Crystal, Symmetry, System, Functional, Remark, Result
β-Si3N4(0001) with 6.0 NH2/nm² and 6.0 NH/nm², -, "band of the antisymmetric N-H stretch of hydrogen-bonded NH2 bonded to Si (one mode per cell) at the reacting site after the step N-H* + HfCp(NMe2)3 → N-Hf(C5H5)(NMe2)2* + HNMe2, simulation cell of 1.5 nm²", DFT-PBEsol, the product may have lower forms, average length of the stretching bonds 1.026 Å
aqueous-phase hydrolysis of the B-O linkage by water in the B(OH)2-OB(OH)2 cluster representing B2O3, -, "3 additional explicit water molecules, pure water, associative pathway, not the lowest one found", DLPNO-CCSD(T)/CBS//B3LYP-D4 plus ωB97M-V/SMD solvation, this method missed its lab check, Δ‡G at 25 °C (greatest increase from the reactants or any preceding local minimum) 55.5 kJ/mol
a-SiO2 surface at a coverage of 4.1 OH/nm², -, "band of the twist of CH2 bonded to C and N (2 modes per cell) at the reacting site after the step O-H* + O-Hf(NEtMe)3* → (O)2Hf(NEtMe)2* + HNEtMe (earlier: Hf(NEtMe)4 binds at O-H and loses NEtMe as HNEtMe), simulation cell of 1.5 nm²", DFT-PBEsol, "such values missed their lab check in r2SCAN+rVV10; one small patch, and a learned potential made the glass; the product may have lower forms", ω_harm (intensity-weighted mean) 1280 cm-1
MoSi2, "I4/mmm, #139", "C11b, [100](001) shear, all other σij = 0", DFT-r2SCAN, -, relative volume change at 28% shear strain 7.0 %
amorphous ternary oxide containing indium and zinc in a mole ratio of 1 to 3, -, "Zn atom (neighbours O at 1.90, 1.95 and 2.03 Å; nearest metal Zn at 2.66 Å; 2.04 Å from the defect) at an O vacancy (charge +1; the missing O was bonded to 1 In and 3 Zn; nearest metals Zn at 2.0 Å, Zn at 2.2 Å, In at 2.4 Å, Zn at 2.8 Å and Zn at 3.4 Å)", HSE06 on r2SCAN geometries, not checked against measurements; a learned potential made the glass; it may ionize in a larger cell; the isotropic part lacks core polarization; this form is never the stable one in HSE06, A_iso(⁶⁷Zn) 116 MHz; principal value of A(⁶⁷Zn) with the smallest magnitude 107 MHz; ⁶⁷Zn hyperfine tensor eigenvalue of second-largest magnitude 116 MHz; largest-magnitude principal component of the zinc-67 hyperfine interaction 125 MHz
amorphous phase of Si4O5N2, -, "one CH4 molecule, static structure, most stable location in one simulation box, center-to-nearest-atom distance in undisturbed glass: 2.84 Å, shortest contact: H···O 2.54 Å", r2SCAN+rVV10, a learned potential made the glass, 13th highest harmonic frequency of the guest (host atoms fixed) 180 cm-1; 14th highest harmonic frequency of the guest (host atoms fixed) 150 cm-1; 15th highest harmonic frequency of the guest (host atoms fixed) 100 cm-1
polar orthorhombic (Pca21) Hf0.5Zr0.5O2 with Si on 6.25% of the cation sites, -, "(001) film at -2% biaxial strain, one quasi-random Hf15Zr15Si2O64 cell, uniform polarization reversal with oxygen crossing the cation planes, through Pbcm", r2SCAN+rVV10, -, volume per cation site at the transition state 32.48 Å3; calculated energy gap (at the transition state) 4.50 eV
single silicon vacancy near the boundary between SiO2 and (001) Si0.75Ge0.25 epitaxially strained to Si, -, "in the Si0.75Ge0.25, 0.6 Å away from interface 2, site bonded to 2 oxygen and 2 silicon atoms", TASK, one site in one model; a metastable level in HSE06; includes a wider rearrangement of the stack; not converged with the cell's size; the same calculation in HSE06 missed its lab check, energy of the -1/-2 transition level relative to the valence-band edge of Si0.75Ge0.25 0.60 eV
"amorphous mixed oxide of indium, gallium and zinc in the atomic proportions 3:1:2", -, "In atom (bonded to 6 O; to 5 O without the defect; 2.64 Å from the defect) at interstitial H (charge +1; as a hydroxyl; nearest metals In at 2.6 Å, In at 2.6 Å, In at 2.7 Å, Ga at 2.8 Å and Ga at 2.9 Å)", DFT-r2SCAN, "not checked against measurements; a learned potential made the glass; without the cell's charged background, about 0.2 eV higher per unit of positive charge; with the core hole its sign may differ", "initial-state In 1s core-level binding energy shift relative to the In average in the defect-free film -0.10 eV; In 1s binding energy shift in the initial-state approximation, relative to the same atom without the defect 0.04 eV"
single Zn atom adsorbed on the bare Ta-terminated θ-TaN(0001) surface, -, -, rev-vdW-DF2, -, "shortest interatomic distance to Ta at the top of the lowest hopping barrier 2.64 Å; perpendicular height at the transition state for the most favourable hop, referenced to the clean surface's highest atom 2.15 Å; q_Bader at the saddle point of the easiest hop -0.12 e; unsigned Hirshfeld spin moment of the adatom in the transition state for the easiest hop 0.00 μB"
"orthorhombic antipolar ZrO2 (space group No. 61, Pbca) containing dysprosium on 12.5% of its cation sites and charge-balancing oxygen vacancies on 3.12% of its O sites", -, "relaxed lattice parameters and positions (zero stress), one Zr28Dy4O62 SQS, no configurational averaging", r2SCAN+rVV10, -, cell volume normalized per cation site 34.52 Å3
gas-phase dissociative ionization e⁻ + Al(OEt) → Al + OEt⁺ (rearranged) + 2 e⁻, -, -, r2SCAN-D4//ωB97X-D3(BJ), not checked against measurements, 0 K thermochemical limit for the reaction 11.22 eV